First-principles data

amorphous InGaZnO4, In atom (neighbours O at 2.02, 2.10, 2.16, 2.17 and 2.22 Å; nearest metal Ga at 2.92 Å; 2.42 Å from the defect) at an O vacancy (charge +2; the missing O was bonded to 3 In and 1 Ga; nearest metals Ga at 2.1 Å, In at 2.3 Å, In at 2.4 Å, In at 2.5 Å and Zn at 3.1 Å) | LAK ΔSCF on r²SCAN geometries (remark: not checked against measurements; a learned potential made the glass; includes a lasting rearrangement of the glass; without the cell's charged background, about 0.2 eV higher per unit of positive charge) | core-level In 3d binding-energy shift (relative to its element's mean in the defect-free film): 0.40 eV